Computed values

crystal & case & theory & remark & result \\
\hline
low-density a-InGaZnO4 model with ρ = 5.53 g·cm⁻³ & O atom (neighbours Ga at 1.81 Å (which has 4 O), Zn at 1.90 Å (4 O), Zn at 1.93 Å (4 O); 3.65 Å from the defect) at an O vacancy holding one H (charge 0; as H on metal; the missing O was bonded to 1 In, 2 Ga and 1 Zn; nearest metals Ga at 1.8 Å, In at 2.5 Å, Ga at 2.6 Å, Zn at 2.6 Å and Zn at 3.3 Å) & LAK on r2SCAN geometries & a learned potential made the glass; it may ionize in a larger cell; this form is never the stable one in HSE06 & spin-up minus spin-down s-electron count in the atomic PAW sphere 0.007 electrons; p-electron spin moment of the atom within its PAW sphere 0.050 electrons \\
fully dehydroxylated, siloxane-bridged α-quartz SiO2(0001) following uptake of 3.5 HCl/nm² on the clean surface & 1.44 nm² slab cell & r2SCAN+rVV10 & a rebuilt layer, which a real surface needn't reach; from a provisional projection & back-bond strength as mean ICOHP before modification, O–Si bonds that stay intact at surface O bonding to 1 added H -9.07 eV; average O-Si back-bond ICOHP after surface modification (unbroken bonds, surface O with 1 added H) -9.11 eV \\